First-principles data

formula; symmetry; system; functional; remark; result
Mn solute atom at the [1-10]-axis Σ11 symmetric tilt CSL boundary on the (113) plane of fcc Ir; -; one solute per 0.86 nm² of boundary area; RPBE; the same calculation in r2SCAN missed its lab check; minimum segregation energy over all sites, relative to a substitutional site in bulk Ir (negative if bound) -0.07 eV
Rh(100) with one Rh atom 1.8 Å below the surface replaced by Zn; -; -; BEEF-vdW on rescaled rev-vdW-DF2 geometries; the same calculation in rev-vdW-DF2 missed its lab check on pure metals; "E_f(Zn_Rh) with respect to solid Zn and Rh -0.55 eV; E_seg (vs. equivalent site 3.7 Å deep, negative when this site is preferred) -0.14 eV"
first transition state in the aqueous cleavage of the Si-H bond of Si(SiH3)(OH)2-H (a cluster model of silicon) by water; -; "3 further explicit waters, in pure water, associative path; at this point: Si-O forms and 2 H transfers"; ωB97M-V/SMD//B3LYP-D4; -; "Wiberg index of the scissile Si–H bond to the leaving group 0.73; IAO partial charge of the central Si 1.27 e; IAO atomic charge on the departing H atom -0.32 e; Si-O Wiberg bond order (forming bond) 0.48"
InF3(01-12); -; ligand transfer F* + AlCl(CH3)2 → Cl* + AlF(CH3)2, which hands Cl to a top In atom (originally bonded to 6 F), 1.17 nm² cell; rev-vdW-DF2//r2SCAN+rVV10; not checked against measurements; "adsorption energy of the unreacted molecule (negative = exothermic) -1.92 eV; ΔE_rxn (separated reactants → separated products, lowest-energy surface configuration found) -0.59 eV"
fcc Ca; Fm-3m; r2SCAN structure; PBEsol + Boltzmann transport with a constant relaxation time; the same calculation in r2SCAN missed its lab check on Hall coefficients for a constant mean free path; weak-field ordinary Hall coefficient at 295 K -2.08 ×10⁻¹⁰ m³/C
reaction of H2O2 with Ge(OH)F2–OGe(OH)3 (model compound for GeO2) in water that cleaves the Ge–O linkage but not the reagent's O–O bond; -; 3 additional explicit water molecules, 1 M etchant, associative mechanism; r2SCAN-D4/SMD//B3LYP-D4; this method missed its lab check; "relative Gibbs energy of intermediate 3 (adduct, 25 °C, separated reactants = 0) -3.7 kJ mol⁻¹; fourth transition-state free energy with respect to infinitely separated reactants (hydrogen transfer, 25 °C) -0.8 kJ mol⁻¹; ΔG of adduct intermediate IM4 with respect to the separate reactants at 25 °C 0.9 kJ mol⁻¹; relative Gibbs energy of transition state 5 (Ge–O scission, 25 °C, separated reactants = 0) 11.5 kJ mol⁻¹; ΔG_PC relative to isolated reactants (T = 25 °C) 0.2 kJ mol⁻¹"
monoclinic HfO2; -; Hg on the Hf site, total magnetic moment 1 μB for q = -3 and 0 μB for q = -4, metastable configuration at q = -3; DFT (r2SCAN); "one charge is never the lowest (negative U); it has rearranged away from the named sites"; "offset ΔQ of the potential energy curve minima for charge states -3 and -4 6.26 amu^½ Å; largest atom displacement on changing charge state, -3/-4 0.39 angstrom"
reaction Ir(Me-amd)(CO)2* → Ir(CH3NC(CH3)NCH2)(CO)2* + H* on Al/Ir-terminated IrAl(110); -; Me-amd: N,N'-dimethylacetamidinate; harmonic transition-state theory on r2SCAN+rVV10//rev-vdW-DF2; the same calculation in rev-vdW-DF2 missed its lab check on barriers; "log10 of the rate constant of the forward reaction in s⁻¹ at 200 °C 9.2; log10 of the rate constant of the forward reaction in s⁻¹ at 300 °C 10.0; log10 of the rate constant of the forward reaction in s⁻¹ at 400 °C 10.6; log10 of the backward rate constant in site⁻¹ s⁻¹ at 300 °C and unit coverages 6.2; log10 γ at 300 °C, γ = reaction probability per gas-surface collision 0.0"
TiO2:In,H (rutile, 2 In_Ti + 2 H_i in 8 f.u.); -; lowest arrangement found, stress-free, space group Ima2, the ideal rutile cell's axes a ≤ b; r2SCAN+rVV10; "not checked against measurements; undoped rutile TiO2 comes out much too soft; includes local shifts around the defects"; "polar displacement parallel to a averaged over titanium sites 0.047 angstrom; mean polar off-centring of titanium along the b axis 0.047 angstrom; average polar displacement of Ti along c 0.000 angstrom; P_ion (formal charges) 9.1 μC/cm²"
Si substituting for Mo at the coincidence interface of tetragonal MoSi2(110) with Ti(0001); -; interfacial area of 0.71 nm² per antisite, 4:9 surface-cell matching, rotated 0.1°, strains of 2.8% and 2.5% applied to Ti; RPBE; "not checked against measurements; an idealized interface, with no sites tried inside the Ti"; segregation energy at the most stable site, relative to a substitutional site in bulk MoSi2 (negative = favorable segregation) -4.37 eV
the sublimation 1/2 Zr2(C8H14NO2)2(OiPr)6(s) → ZrC17H35NO5(g) (C8H14NO2 has SMILES COCCN=C(C)C=C(C)[O-]); -; molecular crystal, space group P-1, 1 formula unit per primitive cell; rev-vdW-DF2; "this method missed its lab check on differences between like compounds; this functional's sublimation energies depend on the pseudopotentials"; "static sublimation energy without vibrational contributions 172.0 kJ mol⁻¹; subl. enthalpy (298 K, ΔE_static − 2RT approximation) 167.1 kJ mol⁻¹"
gaseous BEtCl; -; name: chloro(ethyl)boron; PBE0-D3(BJ)//ωB97X-D3(BJ); not checked against measurements; "first vertical ionization energy 7.96 eV; electron affinity (vertical) -0.05 eV; adiabatic electron affinity 0.51 eV; vertical photodetachment energy of the anion 1.02 eV"
the gas-phase reaction CaCp2 + H2O → CaCp(OH) + CpH; -; -; ωB97M-V//PBE0-D3(BJ); not checked against measurements; "reaction enthalpy ΔH_r at T = 298 K 62.9 kJ mol⁻¹; Gibbs free energy change of the reaction at 298 K and 1 bar 56 kJ mol⁻¹; Gibbs free energy change of the reaction at 500 K and 1 bar 50 kJ mol⁻¹; Gibbs free energy change of the reaction at 700 K and 1 bar 44 kJ mol⁻¹"
gas-phase reaction WF6 + Si(OCH3)(OSiH3)3 → W(OSi(OSiH3)3)F5 + CH3F; -; "second reactant: a molecular model of a methoxy group; surface modeled: silica"; ωB97M-V//ωB97X-D3(BJ); not checked against measurements; "enthalpy change of the reaction at 298 K -14.5 kJ mol⁻¹; reaction Gibbs energy Δ_rG at 100 °C and 1 bar -6.6 kJ mol⁻¹; reaction Gibbs energy Δ_rG at 200 °C and 1 bar -4.4 kJ mol⁻¹; reaction Gibbs energy Δ_rG at 300 °C and 1 bar -2.1 kJ mol⁻¹; reaction Gibbs energy Δ_rG at 400 °C and 1 bar 0.1 kJ mol⁻¹"
rutile TiO2 with 2 Al for Ti and 1 O vacancy in 8 formula units; -; lowest arrangement found, (101) film at 0% biaxial strain, space group Cm, the ideal rutile cell's axes; r2SCAN+rVV10; not checked against measurements; "unit-cell dimension a 4.534 angstrom; b-axis length 4.534 angstrom; cell parameter along the c axis 2.954 angstrom; V per formula unit 30.35 Å3; largest cell-angle deviation Δθ_max from 90° 1.7 degrees"
Langmuir–Hinshelwood reaction between MoO2(NH)Br* and H* giving MoO2(NH)* and HBr* on Mo/N-terminated beta-Mo2N(001); -; -; harmonic transition-state theory on optB88-vdW//rev-vdW-DF2; "the same calculation in rev-vdW-DF2 missed its lab check on barriers; only an estimate, as no saddle converged"; log10 of the backward rate constant in site⁻¹ s⁻¹ at 300 °C and unit coverages 7.2